Simulation summary

Cu5Si (P-62m)
functional: r2SCAN
net magnetization: 0.00 μB/atom

SrCoAl₄ (P6/mmm, #191)
functional: r2SCAN
net magnetization: 0.00 μB/atom

Al2Te3 (Cc)
functional: HSE06
net magnetization: 0.00 μB/atom

InRh₃Te₂S₃ (Pca2₁, #29)
functional: r2SCAN+rVV10
net magnetization: 0.00 μB/atom

Na3Mg4Au3Sb2O12 (C2/m)
functional: r2SCAN
net magnetization: 0.00 μB/atom

BaMgSi (P4/nmm, #129)
functional: PBEsol
net magnetization: 0.00 μB/atom

BeGeP₂ (I4̄2d, #122)
functional: r2SCANh
net magnetization: 0.00 μB/atom

ZnNiMnO₄ (P4₁22, #91)
functional: r2SCAN+U
net magnetization: 0.14 μB/atom
lab value: ZnNiMnO4 (spinel, Fd-3m): saturation moment per atom = 0.124 μB (4.2 K)

PbNi₆O₇ (P4/nmm, #129)
functional: r2SCAN+U
net magnetization: 0.00 μB/atom

NiIr₃O₆ (P2/m, #10)
functional: r2SCAN
net magnetization: 0.16 μB/atom

Ac₂SbN (P2₁/m, #11)
functional: r2SCAN
net magnetization: 0.00 μB/atom

V₆MoTc₂ (C2/m, #12)
functional: r2SCAN
net magnetization: 0.00 μB/atom